Crystal, Space group, Case, Method, Wire-grid ER (248 nm) [dB], Transmittance of the wire-grid polarizer at 248 nm [%]
Sr8Bi4OF2, I4/mmm, -, "Meep, on r²SCAN with the gap of HSE06", 24.5, 44
VTa2O6, P42/mnm, "gap: own, wavelength: 248, period: 100, width: 30, height: 150", "Meep, on r²SCAN", 21.2, 48
NiCa2TeO6, P21/c, -, "Meep, on r²SCAN+U with the gap of HSE06", 3.8, 87
FeSb2O6, P42/mnm, -, "Meep, on r²SCAN", 12.3, 62
BiGdSr2O6, P21/c, -, "Meep, on r²SCAN with the gap of HSE06", 12.1, 56